Computed values

Formula  Symmetry  Case  Functional  Result
infinite-layer SrCuO2  P4/mmm  sheared by +4.5% between the [110] and [001] axes  AM05  density of states within about 0.2 eV of the Fermi level 0.179 states/eV per atom; mean Fermi velocity 6.723 10⁵ m/s; energy relative to the unstrained cell 4.330 meV/atom; shear stress 2.353 GPa
CrAu4  C2/m  (001)-plane biaxial strain: +1.5%  vdW-DF-C09  net moment 0.00 μB/atom
Al3B2As5  R3m  on the lattice of Ga3B2As5  r²SCAN  mean distance to the nearest neighbour 2.236 Å; mean distance from the Al site to its 4 nearest neighbours 2.384 Å
NiAs-type MgSe  P63/mmc  (0001)-plane biaxial strain: +3%  LAK  volume 21.8 Å³/atom
ZrNbAl  P63/mmc  -  GGA-PBEsol  volume 18.3 Å³/atom
WSTe  Cm  -  r²SCAN+rVV10  lattice constant a 5.800 Å; lattice constant b 3.348 Å; lattice constant c 13.58 Å; density 8.744 g/cm³; mean distance to the nearest neighbour 2.523 Å; mean distance from S to its 3 nearest neighbours 2.431 Å
HfNbSe2Te2  P-3m1  in the unit cell of HfTiSe2Te2  PBEsol+DMFT  calculated band gap 0.00 eV
Sc4BiSb3Se4  I4mm  -  GGA-PBEsol  volume 23.5 Å³/atom
HfNbF6  Fm-3m  -  SevenNet-l3i5 (machine-learned potential)  volume 18.9 Å³/atom
Ge3Si  R3m  -1% biaxial strain in the (0001) plane  GFN1-xTB (tight binding)  volume 23.4 Å³/atom
NiGaO3  P63/mmc  -1% biaxial strain in the (11-20) plane  SevenNet-0 (machine-learned potential)  energy relative to the unstrained cell 0.782 meV/atom; mean in-plane stress, positive in tension -1.153 GPa
RbKAlF5  Pmmm  -  r²SCAN  lattice constant a 3.719 Å; lattice constant b 5.878 Å; lattice constant c 6.225 Å; density 3.008 g/cm³; mean distance to the nearest neighbour 2.065 Å; shortest distance from Al to its first shell of neighbours 1.788 Å
Mg3ZnSe4  P-43m  -  HSE  calculated band gap 3.23 eV
MoSi2-type Zr2Pd  -  sheared by +4.5% between the [110] and [001] axes  EAM (force field)  energy relative to the unstrained cell 8.603 meV/atom; shear stress 2.918 GPa
Rb2TeS2F4  C2/m  -  r²SCAN  mean electron mass 1.21 m_e
CaMgS2  P4/mmm  ε_biax = +3.6% in the (001) plane, all other strains zero  r²SCAN  energy relative to the unstrained cell 25.07 meV/atom; mean in-plane stress, positive in tension 4.991 GPa